formula  system  theory  remark  result
Pca2_1 ZrO2 (110) slab in vacuum (16 cation layers)  polar along c, both faces bare  r²SCAN+rVV10  not checked against measurements  polar displacement in the film's middle as a share of the bulk's (along the bulk's direction) 100 %; polar displacement of the cations relative to the anions in the film's middle (in-plane magnitude) 0.290 Å; polar displacement of the cations relative to the anions in the film's middle (out-of-plane magnitude) 0.000 Å
Pca2_1 Hf0.5Zr0.5O2 (010) slab in vacuum (6 cation layers)  polar c axis, alternating Hf and Zr planes, 2×1 supercell, clean surfaces  r²SCAN+rVV10  not checked against measurements  polar displacement in the film's middle as a share of the bulk's (along the bulk's direction) 85 %; polar displacement of the cations relative to the anions in the film's middle (in-plane magnitude) 0.251 Å; polar displacement of the cations relative to the anions in the film's middle (out-of-plane magnitude) 0.000 Å
Pca2_1 HfO2 (101) slab in vacuum (8 cation layers)  4 adsorbed H2O per face in a 36 Å² cell, negative face given 1 H⁺ taken from the positive face, polar direction c  r²SCAN+rVV10  not checked against measurements  polar displacement in the film's middle as a share of the bulk's (along the bulk's direction) 106 %; polar displacement of the cations relative to the anions in the film's middle (in-plane magnitude) 0.205 Å; polar displacement of the cations relative to the anions in the film's middle (toward the positive face) 0.227 Å